When a sheet of Br5ClCrV is calculated with PBEsol (remark: doubtful: the cell and its end members may not have kept one structure), the E_mix (reference: VCrCl6 and VCrBr6 sheets of the same type) is 0.418 meV per atom.